First-principles data

- Pt$_{3}$Ga$_{7}$ (Im$\bar{3}$m, #229): DFT-r2SCAN number of electrons in occupied 5d states per Pt atom 8.9, normalized first moment of the occupied Pt 5d projected density of states about E$_{F}$ -4.15 eV, number of electrons in occupied 4s states per Ga atom 1.2, normalized first moment of the occupied Ga 4s projected density of states about E$_{F}$ -6.21 eV, number of electrons in occupied 4p states per Ga atom 1.9, normalized first moment of the occupied Ga 4p projected density of states about E$_{F}$ -3.97 eV
- TiGeMoO6 (P-31c): r²SCAN+U number of electrons in occupied 4d states per Mo atom 3.7, barycentre of the filled part of the Mo 4d band referenced to the valence band edge E$_{v}$ -3.48 eV, number of electrons in occupied 2p states per O atom 4.9, barycentre of the filled part of the O 2p band referenced to the valence band edge E$_{v}$ -3.65 eV